Formula	Symmetry	System	Theory	Remark	Substitution energy [eV]
Ir4Si5	P21/m	Cd substituting for Ir (next to 3 Ir and 7 Si), 1 in 16	GGA-PBEsol	-	3.45
InCu₄Tb	F4̄3m	Ag replacing Cu (Ag_Cu), 1/16 substitution	HSE	doubtful: it includes the strain energy of another functional's geometry	0.21
GeBi4STe6	P-3m1	Se substituting for Te (site 3 of 3), 1 in 18	rVV10	-	-0.23
ThSi2-type yttrium disilicide	-	Bi replacing Si (Bi_Si), 1/20 substitution	OFR2	doubtful: it includes the strain energy of another functional's geometry	1.62
Ir₃Sc₄	R3̄m	Ti replacing Sc (Ti_Sc) (7-fold site), 1/16 substitution	HSE	-	0.11
La₂STe₂	Cmc2₁	Se replacing Te (Se_Te) (10-fold site), 1/12 substitution	r2SCAN+D3(BJ)-ATM	doubtful: it includes the strain energy of another functional's geometry	-0.66
Ni₄MoTiSi₉	Cm	Cu replacing Ni (Cu_Ni) (site 4 of 4), 1/12 substitution	MACE-MPA-0 (machine-learned potential)	-	1.84
Zn₂Ag₅Ca₂	P4/mmm	Cd replacing Zn (Cd_Zn), 1/8 substitution	HSE	-	0.07
InGa3P3As	Cm	S substituting for P (site 2 of 4), 1 in 12	GGA-PBEsol	doubtful: it relaxed to a cell whose proportions differ from the given one's by over 8%	0.37
PdPt₆La₂B	R3̄m	Ba replacing La (Ba_La), 1/8 substitution	HSE	doubtful: it includes the strain energy of another functional's geometry	1.51
half-Heusler AlLiSi	-	Sb replacing Si (Sb_Si), 1/16 substitution	HSE	doubtful: it includes the strain energy of another functional's geometry	0.31
NiRuY₂	P4/mmm	Hf replacing Y (Hf_Y), 1/16 substitution	AM05	doubtful: it includes the strain energy of another functional's geometry	-0.60
MoWS₂Se₂	Pmm2	F replacing S (F_S) (next to 1 Mo and 2 W), 1/8 substitution	rVV10	-	-0.31
Zn₃Ni₂Sr	P6/mmm	Pd replacing Ni (Pd_Ni), 1/12 substitution	DFT-LDA	doubtful: it includes the strain energy of another functional's geometry	-0.78
Ga₃Ru₂Mg₃	P6̄2m	Pt replacing Ru (Pt_Ru), 1/6 substitution	WC	doubtful: it includes the strain energy of another functional's geometry	-0.90
zinc-blende MgSe	F-43m	Sb substituting for Mg, 1 in 27	r²SCAN	-	4.96
Zr5TaGe4	P4/m	Si substituting for Ge, 1 in 12	r²SCAN	-	-0.15
Hf2TiSSe5	Cm	P substituting for Se (site 5 of 5), 1 in 15	r2SCAN+D3(BJ)	-	1.92
La₆GeTe₅	C2/m	Br replacing Te (Br_Te) (site 3 of 3), 1/15 substitution	r2SCAN+SOC	doubtful: it includes the strain energy of another functional's geometry	0.44
TlSn2Br5	Fmmm	Sb substituting for Sn, 1 in 8	GGA-PBEsol	doubtful	1.68
Y3Pt2AuZn3	P31m	Mn substituting for Pt, 1 in 6	HSE	doubtful: it includes the strain energy of another functional's geometry	3.28
IrTa	Pmma	W replacing Ir (W_Ir) (site 1 of 2), 1/12 substitution	PET-OMAD-S (machine-learned potential)	-	1.84
IrCo5Ni	I4mm	Au substituting for Ir, 1 in 5	r²SCAN	-	0.58
β-W-type InNb₃	-	vanadium replacing In, 1/8 substitution	SevenNet-0 (machine-learned potential)	-	0.23
Ga6NP2As3	Pm	O substituting for N, 1 in 4	HSE	doubtful	-2.60
ZnCu₂SiS₂Te₂	C2	As replacing S (As_S), 1/8 substitution	r²SCAN	doubtful	1.28
PdCs₂Sb₂	C2/c	Au replacing Pd (Au_Pd), 1/6 substitution	TM	doubtful: it includes the strain energy of another functional's geometry	0.70
Ga₂In₃P₅	Cm	Al replacing In (Al_In) (site 1 of 3), 1/9 substitution	r²SCAN	-	-0.78
MgZn2-type BaNa₂	-	In replacing Na (In_Na) (site 1 of 2), 1/24 substitution	r²SCAN	-	-0.76
PdRb₂O₂	Immm	S replacing O (S_O), 1/14 substitution	HSE	-	0.63
Ga₂InAs₃	C222₁	Pb replacing In (Pb_In), 1/4 substitution	rMS-RPBEl	doubtful: it includes the strain energy of another functional's geometry	1.16
ZrNiP₂	P4/nmm	B replacing P (B_P) (8-fold site), 1/16 substitution	r²SCAN	-	1.57